Crystal & Symmetry & Theory & Result \\
\hline
Ni9Al2Sn & P4/mmm & r2SCAN & average Bader charge of Ni -0.52 e; average Bader charge of Al 2.02 e; average Bader charge of Sn 0.59 e \\
V$_{3}$W$_{4}$Mo & P4/mmm & r2SCAN & average Bader charge of V 0.75 e; average Bader charge of W -0.57 e; average Bader charge of Mo 0.01 e \\